DFT results

| crystal | symmetry | case | functional | remark | result |
|---|---|---|---|---|---|
| Y₅Ru₂ | C2/c | crystal structure from r²SCAN, cell edges b, c, a in order of increasing length | LAK + Boltzmann transport with a constant relaxation time | the same calculation in r2SCAN missed its lab check on Hall coefficients for a constant mean free path | orientationally averaged weak-field ordinary Hall coefficient at 295 K -11.2 ×10⁻¹⁰ m³/C |
| AuSn₂ | Pbca | r2SCAN-relaxed structure, a < b < c | r2SCAN + Boltzmann transport with a constant relaxation time | this method missed its lab check on Hall coefficients for a constant mean free path; the mean Hall coefficient's sign depends on the scattering that is assumed | weak-field ordinary Hall coefficient at 295 K with the magnetic field along the a axis 1.89 ×10⁻¹⁰ m³/C; ordinary low-field Hall coefficient R_H for B ∥ b at 295 K (negative for electrons) -1.88 ×10⁻¹⁰ m³/C; ordinary Hall coefficient R_0 in the low-field limit (T = 295 K, H ∥ c, negative for electrons) -13.7 ×10⁻¹⁰ m³/C; orientationally averaged weak-field ordinary Hall coefficient at 295 K -4.56 ×10⁻¹⁰ m³/C |
| CaRhIn | Pnma | after r2SCAN structural relaxation, unit cell with b < a < c | PBEsol + Boltzmann transport with a constant mean free path | the same calculation in r2SCAN missed its lab check; a component's sign depends on the scattering that is assumed | weak-field ordinary Hall coefficient at 295 K with the magnetic field along the a axis -1.70 ×10⁻¹⁰ m³/C; ordinary low-field Hall coefficient R_H for B ∥ b at 295 K (negative for electrons) -6.85 ×10⁻¹⁰ m³/C; ordinary Hall coefficient R_0 in the low-field limit (T = 295 K, H ∥ c, negative for electrons) -1.08 ×10⁻¹⁰ m³/C; orientationally averaged weak-field ordinary Hall coefficient at 295 K -3.21 ×10⁻¹⁰ m³/C |
| PdBi | P2₁/c | geometry optimized at the r²SCAN level, axis convention a < c < b | HSE06 + Boltzmann transport with a constant relaxation time | the same calculation in r2SCAN missed its lab check on Hall coefficients for a constant mean free path | orientationally averaged weak-field ordinary Hall coefficient at 295 K 0.875 ×10⁻¹⁰ m³/C |
| SnNbS₂ | P6₃/mmc | geometry optimized at the r²SCAN level | r2SCAN + spin-orbit coupling + Boltzmann transport with a constant relaxation time | the same calculation in r2SCAN missed its lab check on Hall coefficients for a constant mean free path; the mean Hall coefficient's sign depends on the scattering that is assumed; so anisotropic that a polycrystal's value can lie far from the mean | weak-field ordinary Hall coefficient at 295 K with the magnetic field along the a axis 2.60 ×10⁻¹⁰ m³/C; ordinary Hall coefficient R_0 in the low-field limit (T = 295 K, H ∥ c, negative for electrons) -0.322 ×10⁻¹⁰ m³/C; orientationally averaged weak-field ordinary Hall coefficient at 295 K 1.62 ×10⁻¹⁰ m³/C |
| SrZn₂Ge₂ | I4/mmm | geometry optimized at the r²SCAN level | r2SCAN + spin-orbit coupling + Boltzmann transport with a constant mean free path | the same calculation in r2SCAN missed its lab check | weak-field ordinary Hall coefficient at 295 K with the magnetic field along the a axis 5.28 ×10⁻¹⁰ m³/C; ordinary Hall coefficient R_0 in the low-field limit (T = 295 K, H ∥ c, negative for electrons) 1.55 ×10⁻¹⁰ m³/C; orientationally averaged weak-field ordinary Hall coefficient at 295 K 4.04 ×10⁻¹⁰ m³/C |
| MoAl₄ | Cm | r²SCAN meta-GGA geometry, axes labelled b, a, c from longest to shortest | r2SCAN + spin-orbit coupling + Boltzmann transport with a constant mean free path | the same calculation in r2SCAN missed its lab check; the mean Hall coefficient's sign depends on the scattering that is assumed; so anisotropic that a polycrystal's value can lie far from the mean | orientationally averaged weak-field ordinary Hall coefficient at 295 K 5.66 ×10⁻¹⁰ m³/C |
| CsCl-type HfRu | - | - | PBEsol + Boltzmann transport with electron-phonon scattering | the same calculation in r2SCAN missed its lab check on Hall coefficients for a constant mean free path | ordinary low-field Hall coefficient R_H at 295 K (negative for electrons) 11.6 ×10⁻¹⁰ m³/C; lattice-scattering-limited Hall mobility at 295 K 220 cm²/(V s) |
| orthorhombic osmium diboride | Pmmn | geometry optimized at the r²SCAN level, axis convention a < c < b | LAK + Boltzmann transport with a constant mean free path | the same calculation in r2SCAN missed its lab check; the mean Hall coefficient's sign depends on the scattering that is assumed | weak-field ordinary Hall coefficient at 295 K with the magnetic field along the a axis -0.425 ×10⁻¹⁰ m³/C; ordinary low-field Hall coefficient R_H for B ∥ b at 295 K (negative for electrons) -2.74 ×10⁻¹⁰ m³/C; ordinary Hall coefficient R_0 in the low-field limit (T = 295 K, H ∥ c, negative for electrons) 2.28 ×10⁻¹⁰ m³/C; orientationally averaged weak-field ordinary Hall coefficient at 295 K -0.296 ×10⁻¹⁰ m³/C |
| orthorhombic platinum silicide | Pnma | after r2SCAN structural relaxation, unit cell with b < a < c | r2SCAN + Boltzmann transport with a constant relaxation time | this method missed its lab check on Hall coefficients for a constant mean free path; the lattice has imaginary phonons at 295 K in one or more functionals; the mean Hall coefficient's sign depends on the scattering that is assumed | weak-field ordinary Hall coefficient at 295 K with the magnetic field along the a axis 2.32 ×10⁻¹⁰ m³/C; ordinary low-field Hall coefficient R_H for B ∥ b at 295 K (negative for electrons) -3.78 ×10⁻¹⁰ m³/C; ordinary Hall coefficient R_0 in the low-field limit (T = 295 K, H ∥ c, negative for electrons) 2.85 ×10⁻¹⁰ m³/C; orientationally averaged weak-field ordinary Hall coefficient at 295 K 0.462 ×10⁻¹⁰ m³/C |
| Zr₂PbC | P6₃/mmc | geometry optimized at the r²SCAN level | r2SCAN + Boltzmann transport with a constant relaxation time | this method missed its lab check on Hall coefficients for a constant mean free path; so anisotropic that a polycrystal's value can lie far from the mean | weak-field ordinary Hall coefficient at 295 K with the magnetic field along the a axis -5.91 ×10⁻¹⁰ m³/C; ordinary Hall coefficient R_0 in the low-field limit (T = 295 K, H ∥ c, negative for electrons) -1.73 ×10⁻¹⁰ m³/C; orientationally averaged weak-field ordinary Hall coefficient at 295 K -4.52 ×10⁻¹⁰ m³/C |
| YAuIn | P-62m | r2SCAN structure | r2SCAN + spin-orbit coupling + Boltzmann transport with a constant relaxation time | the same calculation in r2SCAN missed its lab check on Hall coefficients for a constant mean free path; so anisotropic that a polycrystal's value can lie far from the mean | weak-field ordinary Hall coefficient at 295 K with the magnetic field along the a axis 1.69 ×10⁻¹⁰ m³/C; ordinary Hall coefficient R_0 in the low-field limit (T = 295 K, H ∥ c, negative for electrons) 48.3 ×10⁻¹⁰ m³/C; orientationally averaged weak-field ordinary Hall coefficient at 295 K 17.2 ×10⁻¹⁰ m³/C |
| PtSbS | P213 | r2SCAN structure | r2SCAN + Boltzmann transport with a constant relaxation time | this method missed its lab check on Hall coefficients for a constant mean free path; the mean Hall coefficient's sign depends on the scattering that is assumed | ordinary low-field Hall coefficient R_H at 295 K (negative for electrons) -9.61 ×10⁻¹⁰ m³/C |
| Zr₂CuGe₄ | Cmcm | r²SCAN meta-GGA geometry, axes labelled b, a, c from longest to shortest | HSE06 + Boltzmann transport with a constant mean free path | the same calculation in r2SCAN missed its lab check; so anisotropic that a polycrystal's value can lie far from the mean | weak-field ordinary Hall coefficient at 295 K with the magnetic field along the a axis 10.9 ×10⁻¹⁰ m³/C; ordinary low-field Hall coefficient R_H for B ∥ b at 295 K (negative for electrons) 2.45 ×10⁻¹⁰ m³/C; ordinary Hall coefficient R_0 in the low-field limit (T = 295 K, H ∥ c, negative for electrons) 12.1 ×10⁻¹⁰ m³/C; orientationally averaged weak-field ordinary Hall coefficient at 295 K 8.48 ×10⁻¹⁰ m³/C |
| LuCu₅ | F4̄3m | geometry optimized at the r²SCAN level | HSE06 + Boltzmann transport with a constant relaxation time | the same calculation in r2SCAN missed its lab check on Hall coefficients for a constant mean free path | ordinary low-field Hall coefficient R_H at 295 K (negative for electrons) 1.92 ×10⁻¹⁰ m³/C |
| TaNiB | Cmcm | r²SCAN meta-GGA geometry, axes labelled b, a, c from longest to shortest | LAK + Boltzmann transport with a constant mean free path | the same calculation in r2SCAN missed its lab check; a component's sign depends on the scattering that is assumed; so anisotropic that a polycrystal's value can lie far from the mean | weak-field ordinary Hall coefficient at 295 K with the magnetic field along the a axis 2.26 ×10⁻¹⁰ m³/C; ordinary low-field Hall coefficient R_H for B ∥ b at 295 K (negative for electrons) 4.08 ×10⁻¹⁰ m³/C; ordinary Hall coefficient R_0 in the low-field limit (T = 295 K, H ∥ c, negative for electrons) -0.471 ×10⁻¹⁰ m³/C; orientationally averaged weak-field ordinary Hall coefficient at 295 K 1.96 ×10⁻¹⁰ m³/C |
| Ni2ZrAl | Fm-3m | - | RPBE + Boltzmann transport with electron-phonon scattering | the same calculation in r2SCAN missed its lab check on Hall coefficients for a constant mean free path; the lattice has imaginary phonons at 295 K in one or more functionals; may not be converged | ordinary low-field Hall coefficient R_H at 295 K (negative for electrons) 0.037 ×10⁻¹⁰ m³/C |
| HfOs₂ Laves phase | - | geometry optimized at the r²SCAN level | LAK + Boltzmann transport with a constant mean free path | the same calculation in r2SCAN missed its lab check | weak-field ordinary Hall coefficient at 295 K with the magnetic field along the a axis -0.255 ×10⁻¹⁰ m³/C; ordinary Hall coefficient R_0 in the low-field limit (T = 295 K, H ∥ c, negative for electrons) -4.67 ×10⁻¹⁰ m³/C; orientationally averaged weak-field ordinary Hall coefficient at 295 K -1.73 ×10⁻¹⁰ m³/C |
| Pt2NiGe | Fmmm | r2SCAN structure, axes a < b < c | PBEsol + Boltzmann transport with a constant relaxation time | the same calculation in r2SCAN missed its lab check on Hall coefficients for a constant mean free path; the mean Hall coefficient's sign depends on the scattering that is assumed | weak-field ordinary Hall coefficient at 295 K with the magnetic field along the a axis 6.88 ×10⁻¹⁰ m³/C; ordinary low-field Hall coefficient R_H for B ∥ b at 295 K (negative for electrons) 0.157 ×10⁻¹⁰ m³/C; ordinary Hall coefficient R_0 in the low-field limit (T = 295 K, H ∥ c, negative for electrons) -12.2 ×10⁻¹⁰ m³/C; orientationally averaged weak-field ordinary Hall coefficient at 295 K -1.71 ×10⁻¹⁰ m³/C |
| ZrPtSi | Pnma | after r2SCAN structural relaxation, unit cell with b < a < c | LAK + Boltzmann transport with a constant relaxation time | the same calculation in r2SCAN missed its lab check on Hall coefficients for a constant mean free path; the mean Hall coefficient's sign depends on the scattering that is assumed | weak-field ordinary Hall coefficient at 295 K with the magnetic field along the a axis -189 ×10⁻¹⁰ m³/C; ordinary low-field Hall coefficient R_H for B ∥ b at 295 K (negative for electrons) 40.7 ×10⁻¹⁰ m³/C; ordinary Hall coefficient R_0 in the low-field limit (T = 295 K, H ∥ c, negative for electrons) 34.3 ×10⁻¹⁰ m³/C; orientationally averaged weak-field ordinary Hall coefficient at 295 K -38.0 ×10⁻¹⁰ m³/C |
| Sr2Pt2In | C2/c | r2SCAN structure, axes b < c < a | r2SCAN + spin-orbit coupling + Boltzmann transport with a constant mean free path | the same calculation in r2SCAN missed its lab check; a component's sign depends on the scattering that is assumed | orientationally averaged weak-field ordinary Hall coefficient at 295 K -5.65 ×10⁻¹⁰ m³/C |
| SrPtGe₃ | I4mm | geometry optimized at the r²SCAN level | r2SCAN + Boltzmann transport with a constant relaxation time | this method missed its lab check on Hall coefficients for a constant mean free path | weak-field ordinary Hall coefficient at 295 K with the magnetic field along the a axis 2.48 ×10⁻¹⁰ m³/C; ordinary Hall coefficient R_0 in the low-field limit (T = 295 K, H ∥ c, negative for electrons) 5.13 ×10⁻¹⁰ m³/C; orientationally averaged weak-field ordinary Hall coefficient at 295 K 3.36 ×10⁻¹⁰ m³/C |
| BaCdGe | P6₃/mmc | geometry optimized at the r²SCAN level | HSE06 + Boltzmann transport with a constant relaxation time | the same calculation in r2SCAN missed its lab check on Hall coefficients for a constant mean free path; its Fermi surface is small, so slight doping could change this greatly; the mean Hall coefficient's sign depends on the scattering that is assumed; so anisotropic that a polycrystal's value can lie far from the mean | weak-field ordinary Hall coefficient at 295 K with the magnetic field along the a axis 468 ×10⁻¹⁰ m³/C; ordinary Hall coefficient R_0 in the low-field limit (T = 295 K, H ∥ c, negative for electrons) 1780 ×10⁻¹⁰ m³/C; orientationally averaged weak-field ordinary Hall coefficient at 295 K 906 ×10⁻¹⁰ m³/C |
| Nb₂CAs MAX phase | - | geometry optimized at the r²SCAN level | r2SCAN + Boltzmann transport with a constant relaxation time | this method missed its lab check on Hall coefficients for a constant mean free path | weak-field ordinary Hall coefficient at 295 K with the magnetic field along the a axis -1.42 ×10⁻¹⁰ m³/C; ordinary Hall coefficient R_0 in the low-field limit (T = 295 K, H ∥ c, negative for electrons) -1.54 ×10⁻¹⁰ m³/C; orientationally averaged weak-field ordinary Hall coefficient at 295 K -1.46 ×10⁻¹⁰ m³/C |